DFT results

[r2SCAN meta-GGA] Ag at the (21-31) TB in hcp Ru, Ru substitutional site, 2.2 Å off the boundary plane, 1 solute/0.93 nm² (remark: this method missed its lab check): dopant or impurity segregation energy, bulk Ru substitutional site as zero (negative if trapped) = -0.61 eV